Simulation summary

When the reaction Si-Si + NH3 → Si-NH2 + H-Si of one molecule with one Si-Si bond in hydrogenated amorphous silicon carbide (SiC:H) with 42% H (modelled as Si40C44H60) (at one 2.33 Å bond picked as typical, with the attacked Si bonded to 1 H, 1 C and 2 Si, and the leaving Si to 3 C and 1 Si at angles of 99°, 103° and 114° to the bond, with the molecule beside it, before it reacts) is calculated with r²SCAN+rVV10 (remark: the glass is a bond-switching model; other bonds change too), the distance between the attacked and leaving Si atoms is 2.37 Å, the distance between the attacked Si and the N of the molecule is 4.24 Å, the d(N_molecule–H_transferred) is 1.02 Å and the r(leaving Si···transferred H) is 5.71 Å.
We ran r²SCAN+rVV10 on the reaction Si-Si + HF → Si-F + H-Si of one molecule with one Si-Si bond in a-Si:H (10% H, H12Si108 cell) (at one 2.37 Å bond picked as typical, with the attacked Si bonded to 4 Si, and the leaving Si to 4 Si at angles of 90°, 96° and 116° to the bond, with the molecule beside it, before it reacts) (remark: a learned potential made the glass) and found that its distance between the attacked and leaving Si atoms is 2.45 Å, its distance between the attacked Si and the F of the molecule is 2.93 Å, its d(F_molecule–H_transferred) is 0.99 Å and its r(leaving Si···transferred H) is 2.24 Å.